Simulation summary

An O atom (bonded to 3 In at 1.99 to 2.15 Å) in amorphous InGaZnO4 (cooled at 3 K/ps) (defect-free, quenched sample 8) was studied in LAK on r²SCAN geometries (remark: such values missed their lab check; a learned potential made the glass), where its C_Q(¹⁷O) equals 4.36 MHz.

Within HSE06 on r²SCAN geometries, an O atom (bonded to 1 In, 1 Ga and 2 Zn; 2.95 Å from the defect) at an O vacancy holding one H (charge +1; as H on metal; the missing O was bonded to 2 In and 1 Ga; nearest metals Ga at 1.7 Å, In at 2.2 Å, In at 2.3 Å, Zn at 2.7 Å and Zn at 3.5 Å) in amorphous In-Ga-Zn-O (In:Ga:Zn = 4:2:3) (remark: such values missed their lab check; a learned potential made the glass; the sign means little, as η is near 1) is found to have a C_Q(¹⁷O) of -4.06 MHz.

Within LAK on r²SCAN geometries, an O atom (bonded to 1 In, 1 Ga and 2 Zn at 1.91 to 2.16 Å) in amorphous In-Ga-Zn-O (In:Ga:Zn = 2:2:1) (defect-free, quenched sample 6) (remark: such values missed their lab check; a learned potential made the glass) is found to have a C_Q(¹⁷O) of 1.71 MHz.

An O atom (bonded to 2 In and 1 Ga; to 3 In without the defect; 2.73 Å from the defect) at an O vacancy holding one H (charge -1; as H on metal; the missing O was bonded to 3 In; nearest metals In at 1.5 Å, In at 2.2 Å, Ga at 2.5 Å, In at 2.7 Å and In at 3.5 Å) in amorphous In-Ga-Zn-O (In:Ga:Zn = 3:1:2) was studied in LAK on r²SCAN geometries (remark: such values missed their lab check; a learned potential made the glass; it may ionize in a larger cell; metals trap two of the electrons, and in HSE06 such forms are almost never as stable as charge +1; includes a lasting rearrangement of the glass), where its C_Q(¹⁷O) equals 3.99 MHz.